DFT results

formula	symmetry	case	functional	result	experimental value
Sb2Te3	Pnma	-	PBE+D3(BJ)	unit-cell parameter a 12.49 Å; lattice constant b 4.218 Å; c-axis lattice parameter 12.02 Å; D_calc 6.572 g/cm³; mean NN distance 2.911 Å	Sb2Te3 (R-3m): density 6.57 g/cm³
O2PbSn	P4mm	-	rev-vdW-DF2	unit-cell parameter a 3.921 Å; c-axis lattice parameter 4.937 Å; D_calc 7.831 g/cm³; mean NN distance 2.259 Å; shortest Sn nearest-neighbour distance 2.225 Å; maximum distance from Sn to its first-shell neighbors 2.225 Å	-
L12 MnNi3	Pm-3m	-1% (111) biaxial strain	DFT (PBEsol)	unit-cell parameter a 3.487 Å; D_calc 9.046 g/cm³; mean NN distance 2.453 Å; shortest Ni nearest-neighbour distance 2.453 Å; maximum distance from Ni to its first-shell neighbors 2.479 Å; relative change in the (111) interplanar spacing 0.534 %	unstrained MnNi3 (L1_2, Pm-3m): a = 3.593 Å
AuHf3Zn2	P-3m1	+3% strain applied along the [0001] axis	DFT (PBEsol)	unit-cell parameter a 4.614 Å; c-axis lattice parameter 5.895 Å; D_calc 13.19 g/cm³; mean NN distance 2.836 Å; shortest Au nearest-neighbour distance 2.852 Å; maximum distance from Au to its first-shell neighbors 2.948 Å	-